Simulation summary

At the DD-RSH-CAM level, LiTiNO [P-6m2] shows a calculated band gap of 2.09 eV.

According to PET-OMat-S (machine-learned potential), In3Al4P4As3 [R3m] (pressure: 2 GPa) has a volume of 23.6 Å³/atom.

According to r2SCAN, FrBe2BO3F2 [R32] (remark: without LO-TO splitting) has a highest zone-center phonon frequency of 1295 cm-1.

According to PBEsol, ordered CaSe0.5S0.5 [R-3m] has a mean electronic relative permittivity of 5.543, a long-wavelength refractive index (mean over directions) of 2.354 and a birefringence (extraordinary less ordinary index) of -0.004.